First-principles data

r2SCAN ΔSCF on r2SCAN+rVV10 geometries gives a Hf atom (bonded to 3 N and 5 C, and to F of the surface) of intact adsorbed HfCp(NMe2)3 on amorphous HfO₂ with a surface fluorine density of 6.7 nm⁻² (adsorbate coverage of 0.84 per nm²) (remark: its lab check passed, but had no case like this; one small patch, and a learned potential made the glass; the surface is metastable, as it has a lower form; less sure for a transition metal in a compound) a ΔBE(Hf 4f7/2) vs. the substrate peak of 0.19 eV, an initial-state contribution to the Hf 4f7/2 core-level shift relative to the substrate peak of 0.43 eV and a Hf 4f7/2 XPS shift due to final-state effects, measured from the substrate's own peak of -0.24 eV.